With r2SCAN meta-GGA, we obtain for MgAl2HfN4 (Pc) a magnetization M of 0.0 Bohr magnetons per atom.

Calculations on NaLa2BiSeS (P-3m1) with rev-vdW-DF2 yield a magnetization M of 0.0 Bohr magnetons per atom.

Calculations on HgIn2Se2Br3 (P-1) with r2SCAN+rVV10 yield a magnetization M of 0.0 Bohr magnetons per atom.

With r2SCAN meta-GGA, we obtain for AgSn2TeSe2 (I4/mmm) a magnetization M of 0.0 Bohr magnetons per atom.